Computed values

| Compound | Space group | Case | Theory | Remark | ⁵⁹Co isotropic hyperfine parameter a [MHz] | ⁵⁹Co dipolar hyperfine term A_dip (A∥ = A_iso + 2A_dip) [MHz] |
|---|---|---|---|---|---|---|
| HZO (HfZrO4) | Pc | substitutional Co impurity at the Hf site, polar orthorhombic phase, Hf and Zr in alternate (001) planes, charge +1, spin 1, about C1 symmetry, nucleus: Co with 6 O at 1.85 to 1.95 Å, part of the defect and with the most spin | DD-PBE0 on HSE06 geometries | transition-metal guests' couplings missed their lab check; a lower, rearranged state exists; the ground state is unsure; the orbital term is left out, and may be large | -79.5 | -69.7 |